{"formula": "Ca3GeSe4", "sg": "Pmm2", "xc": "r2SCAN+rVV10", "energy separation between the two highest valence bands [eV]": 1.46}
{"formula": "rhombohedral Y₂GeCl₂", "sg": "R3̄m", "xc": "r2SCAN+rVV10", "energy separation between the two highest valence bands [eV]": 0.00}
{"formula": "KNaWS4", "sg": "P21/m", "xc": "r2SCAN+rVV10", "energy separation between the two highest valence bands [eV]": 0.00}
{"formula": "triclinic C₂₆H₂₆N₂S₄", "sg": "P1", "xc": "r2SCAN+rVV10", "energy separation between the two highest valence bands [eV]": 1.32}
{"formula": "BaLu2Se4", "sg": "Pnma", "xc": "r2SCAN+rVV10", "energy separation between the two highest valence bands [eV]": 0.04}
{"formula": "orthorhombic AgBi₃O₄Cl₂", "sg": "Amm2", "xc": "r2SCAN meta-GGA", "energy separation between the two highest valence bands [eV]": 0.21}
{"formula": "tetragonal Hf₂Pt₂GaBi", "sg": "I4̄2d", "xc": "r2SCAN meta-GGA", "energy separation between the two highest valence bands [eV]": 0.00}
{"formula": "monoclinic Cd₃AsI₂Cl", "sg": "Pm", "xc": "r2SCAN+rVV10", "energy separation between the two highest valence bands [eV]": 0.18}
{"formula": "trigonal KInZrCl₆", "sg": "P3̄1c", "xc": "r2SCAN+rVV10", "energy separation between the two highest valence bands [eV]": 0.31}
{"formula": "orthorhombic CsHgAlF₆", "sg": "Imma", "xc": "r2SCAN meta-GGA", "energy separation between the two highest valence bands [eV]": 0.47}
{"formula": "monoclinic Ca₂InTaO₆", "sg": "C2/m", "xc": "r2SCAN meta-GGA", "energy separation between the two highest valence bands [eV]": 0.03}
{"formula": "hexagonal ordered InSe₀.₇₅S₀.₂₅", "sg": "P6₃mc", "xc": "r2SCAN+rVV10", "energy separation between the two highest valence bands [eV]": 0.32}
{"formula": "rhombohedral Cs₅AgBi₂", "sg": "R3̄m", "xc": "r2SCAN+rVV10", "energy separation between the two highest valence bands [eV]": 0.25}
{"formula": "cubic Ra₂InTaO₆", "sg": "Fm3̄m", "xc": "r2SCAN meta-GGA", "energy separation between the two highest valence bands [eV]": 0.00}
{"formula": "monoclinic K₂SrCeSe₄", "sg": "P2/m", "xc": "r2SCAN+rVV10", "energy separation between the two highest valence bands [eV]": 0.06}
{"formula": "spinel MgAl₂S₄", "xc": "r2SCAN meta-GGA", "energy separation between the two highest valence bands [eV]": 0.00}
{"formula": "rhombohedral KNa₃FeH₆", "sg": "R3̄m", "xc": "r2SCAN meta-GGA", "energy separation between the two highest valence bands [eV]": 0.00}
{"formula": "tetragonal RbLaNb₂O₇", "sg": "P4/mmm", "xc": "r2SCAN meta-GGA", "energy separation between the two highest valence bands [eV]": 0.00}
{"formula": "rhombohedral AgTaWO₆", "sg": "R3", "xc": "r2SCAN meta-GGA", "energy separation between the two highest valence bands [eV]": 0.15}
{"formula": "hexagonal C₉H₉BN₆O₃", "sg": "P6₃/m", "xc": "r2SCAN+rVV10", "energy separation between the two highest valence bands [eV]": 0.04}
{"formula": "orthorhombic Ba₄P₃", "sg": "Pbam", "xc": "r2SCAN+rVV10", "energy separation between the two highest valence bands [eV]": 0.02}
{"formula": "C10H28N32O8", "sg": "P-1", "xc": "r2SCAN+rVV10", "energy separation between the two highest valence bands [eV]": 0.58}
{"formula": "orthorhombic TlV₂SbO₈", "sg": "Pnma", "xc": "r2SCAN meta-GGA", "energy separation between the two highest valence bands [eV]": 0.00}
{"formula": "cubic Rb₂NaAlH₆", "sg": "Fm3̄m", "xc": "r2SCAN meta-GGA", "energy separation between the two highest valence bands [eV]": 1.02}